DFT results

ZnSbTe2Cl (C2/m, #12)
functional: PET-MAD-S 1.6 (machine-learned potential)
energy of formation: -0.5 eV per atom

ZrReSe4 (C2/m, #12)
functional: DFT (LDA)
density of states within about 0.4 eV of the Fermi level: 0.500 states/eV per atom

MgZrTiO5 (C2/m)
functional: HSEsol
computed smallest direct gap: 4.611 eV

InPO4 (I41/amd), Sn substituting for In, 1 in 6
functional: r2SCAN+D3(BJ)-ATM
remark: doubtful: it includes the strain energy of another functional's geometry
substitution energy: 2.1 eV